First-principles data

CsLa2I5 (space group #63); HSE06+D3; magnetic moment: 0.00 μB/atom
AgCO3 (space group #31); rev-vdW-DF2; magnetic moment: 0.00 μB/atom
double perovskite Ba2LuNbO6; r²SCANh; magnetic moment: 0.00 μB/atom
EuTe (space group #194); DFT (PBE); magnetic moment: 3.50 μB/atom
AgCuS2 (space group #122); r²SCAN+rVV10; magnetic moment: 0.00 μB/atom
La5NiPb3 (space group #193); DFT (r2SCAN); magnetic moment: 0.08 μB/atom
ZnMnGeO4 (space group #62); r²SCAN+U; magnetic moment: 0.00 μB/atom
PdF2 (space group Fd-3m); DFT (PBE); magnetic moment: 0.00 μB/atom
Ba3NiS5 (space group #176); DFT (r2SCAN); magnetic moment: 0.00 μB/atom
Mn3Ir4 (space group #139); DFT (r2SCAN); magnetic moment: 0.00 μB/atom
alpha-UOF4; r²SCAN+rVV10; magnetic moment: 0.00 μB/atom
Y2Co3Si8 (space group #107); DFT (r2SCAN); magnetic moment: 0.00 μB/atom
Ba4Bi2O (space group I4/mmm); r²SCAN+rVV10; magnetic moment: 0.00 μB/atom
CrPt2Zn2 (space group #107); DFT (PBE); magnetic moment: 0.00 μB/atom
Rb2MoO4 (space group C2/m); r²SCAN+rVV10; magnetic moment: 0.00 μB/atom
BiCr2AsO6 (space group #146); r²SCAN+U; magnetic moment: 0.00 μB/atom
BaMg2Pt (space group Cmcm); DFT (PBE); magnetic moment: 0.00 μB/atom
LiMnPO4 (space group #14); r²SCAN+U; magnetic moment: 0.00 μB/atom
BaNi3O6 (space group P-31m); r²SCAN+rVV10; magnetic moment: 0.00 μB/atom
Ba5Al5Pb (space group #187); DFT (r2SCAN); magnetic moment: 0.00 μB/atom
SrCaY2O5 (space group Cmcm); DFT (r2SCAN); magnetic moment: 0.00 μB/atom
NaV2O4 (space group #25); r²SCAN+U (remark: the magnetic order is undecided); magnetic moment: 0.43 μB/atom
Na2CrO2F (space group #186); DFT (PBE); magnetic moment: 0.00 μB/atom
RbMnP (space group #129); r²SCAN+rVV10; magnetic moment: 0.00 μB/atom